At the r2SCAN+rVV10 level, Al/Ta co-substituted ZrO2 (monoclinic, P21/c) with cation fractions of 6.25% and 6.25%, respectively (zero stress, one Zr28Al2Ta2O64 special quasirandom structure (SQS)) shows a mean atomic charge of Al from Bader analysis of 2.60 e, a mean atomic charge of Zr from Bader analysis of 2.68 e, a mean atomic charge of Ta from Bader analysis of 3.04 e and a mean atomic charge of O from Bader analysis of -1.35 e.
According to r2SCAN+rVV10, layered hexagonal phase of AlN containing magnesium at 16.7% and silicon at 16.7% of the cation sites, constrained to stay flat (zero stress, one Al32Mg8Si8N48 special quasirandom structure (SQS)) has a mean atomic charge of Al from Bader analysis of 2.52 e, a mean atomic charge of Mg from Bader analysis of 1.71 e, a mean atomic charge of Si from Bader analysis of 3.15 e and a mean atomic charge of N from Bader analysis of -2.49 e.